Computed values

Li6SbBi (space group R-3m), neutral Sb vacancy (V_Sb), under -0.5% of biaxial strain in the (0001) plane ({111} on the underlying cubic axes), 32-atom cell
functional: DFT-PBEsol
remark: doubtful: the moment doesn't fit the electron count, so bands are partly filled on this k-mesh
net spin magnetisation per cell: 0.777 μ_B
largest local spin magnetic moment μ_spin: 0.006 μ_B

ordered Mg0.4Cd0.4Zn0.2S0.6Se0.4 (space group P1)
functional: HSE06@PBE
calculated bandgap energy: 2.43 eV

CuCaF4 (space group I4/mcm), neutral F vacancy (V_F), 24-atom cell
functional: DFT-PBE
calculated largest energy gap near the Fermi level: 2.294 eV

germanium-III, neutral vacancy (V_Ge) (site 2 of 2), 24-atom cell, from the pure elements
functional: PET-OMat-S (machine-learned potential)
defect formation enthalpy ΔH_f: 1.75 eV

SnGeO4 (space group Cmmm), (100) surface, 12.9 Å film
functional: DFT-PBEsol
ionization potential: 8.00 eV

cadmium metavanadate (space group C2/m), (010) surface plane, 3.6 Å film
functional: PBE+D2
CBM depth below vacuum: 4.68 eV

LuYSi2O7 (space group C2)
functional: mBJ
average electron effective mass: 1.97 mₑ

pseudobrookite magnesium dititanate
functional: WC
calculated direct gap E_g,dir: 2.853 eV
lab value: band gap = 3.4 eV (pseudobrookite)

cubic tungsten trioxide
functional: DFT-PBEsol
calculated largest energy gap near the Fermi level: 0.576 eV
calculated ε(lowest unoccupied) − ε(highest occupied): 0.576 eV
lab value: WO3 (P21/c): band gap = 2.68 eV (bulk)

sodium iron arsenide (space group P4/nmm)
functional: DFT (LDA)
remark: doubtful
average DOS within approximately ±0.4 eV of the Fermi level: 0.621 states/eV per atom

ZrHf2S5Se (space group Cm), 2D sheet, 1 layer
functional: PBE+D3(BJ)
ionization potential: 6.06 eV

GaAl5N6 (space group C2/m)
functional: DFT-PBEsol
calculated bandgap energy: 3.34 eV

Al2InP3 (space group P3m1), neutral Al-on-P antisite (Al_P) (next to 1 Al and 3 In), 24-atom cell, from the pure elements
functional: PBEsol+D3(BJ)
remark: doubtful: it includes the strain energy of another functional's geometry
defect formation enthalpy ΔH_f: 2.71 eV

silicon diselenide (space group Ibam), neutral Se vacancy (V_Se), 48-atom cell, Si-rich
functional: r2SCAN+D3(BJ)
remark: doubtful: it includes the strain energy of another functional's geometry
defect formation enthalpy ΔH_f: 1.59 eV

Al12MoWTaZr (space group Pmm2)
functional: DFT-PBEsol
calculated bandgap energy: 0.00 eV

InAl4P3As2 (space group Imm2)
functional: DFT-PBEsol
orientationally averaged effective hole mass (harmonic average): 0.286 mₑ
arithmetic mean of the Voigt and Reuss shear moduli: 39.73 GPa
Hill-averaged Young's modulus: 101.7 GPa
ν_H: 0.280
Vickers hardness predicted by an empirical model: 5.999 GPa